| Compound | Symmetry | System | Theory | Result |
|---|---|---|---|---|
| Zn₂SSe | #160 | - | SevenNet-l3i5 (machine-learned potential) | ΔE relative to P3m1 -9.17 meV/atom |
| Li₂MgZrO₄ | #119 | under uniaxial strain of +1.6% in the [001] direction | DFT (r2SCAN) | strain energy 0.718 meV/atom; axial stress under uniaxial loading (tensile positive) 1.416 GPa |